First-principles data

At the PBE0@PBE level, a sheet of CdPbO2 in P4mm (4 layers) (remark: doubtful) shows an E_vac − E_VBM of 4.95 eV.
According to DFT (PBEsol), a neutral cobalt vacancy in Co2RhTa in P4/mmm, no. 123 (periodic cell with 32 atoms) has a mean outward relaxation of the nearest neighbours around the defect of -0.007 Å and a largest displacement of a host atom of 0.059 Å.
At the DFT (PBEsol) level, a CGeSiTi(11-20) slab in P3m1, no. 156 (thickness t = 7.3 Å) shows an average nearest-neighbour interatomic distance of 2.040 Å, an extent of the slab's atomic coordinates along the surface normal of 7.181 Å and a closest atom–atom distance of 1.858 Å.
At the DFT-LDA level, a neutral tin vacancy (site 4 of 4) in ordered Si0.5Sn0.5 in P1, no. 1 (periodic cell with 32 atoms) shows a mean outward relaxation of the nearest neighbours around the defect of -0.625 Å and a largest displacement of a host atom of 2.227 Å.